{"compound": "bare MgO(100)", "system": "surface Mg atom (bonded to 4 O, and to F and C of the adsorbate; 0.1 Å above the adsorbate-free surface's top heavy atom) beside reacted CF2 (split into CO (with O from the slab, on Mg) and 2 × F (on Mg)), coverage 0.71 per nm²", "method": "PBEsol ΔSCF on r2SCAN+rVV10 geometries", "remark": "its lab check passed, but had no case like this; other products may be lower", "Mg 2p3/2 binding energy shift relative to the substrate peak [eV]": 0.95}